When a Pb-on-Mn substitution (Pb(Mn)) (site 2 of 2) in Mn3CrS6 in R-3 (1/9 substitution) is calculated with DFT (r2SCAN), the DOS near EF (about ±0.4 eV) is 0.367 states/eV per atom, the spin polarization ratio near the Fermi energy is 82.12 %, the net spin magnetisation per cell is 22.36 Bohr magnetons and the largest on-site spin moment is 4.236 Bohr magnetons.
When a FeRuZrSc(110) slab in F-43m (thickness t = 11.1 Å) is calculated with DFT (PBEsol), the DOS near EF (about ±0.2 eV) is 0.983 states/eV per atom, the spin polarization ratio near the Fermi energy is -22.48 % and the largest on-site spin moment is 2.021 Bohr magnetons.
We ran MACE-MPA-0 (machine-learned potential) on a neutral Pd monovacancy (V(Pd)) (next to 4 Mn and 8 Pd) in AlPd6Mn in P4/mmm (32-atom cell, μi = μi(pure element)) and found that its formation energy E_f is 1.38 eV.
We ran r²SCAN+D3(BJ) on a NbTi2Si6(001) slab in C222 (thickness t = 19.7 Å) and found that its WF is 3.76 eV.